First-principles data

compound & symmetry & functional & magnetic moment per atom [μB/atom] \\
\hline
Rb2CuTaTe4 & Fddd & r²SCAN & 0.00 \\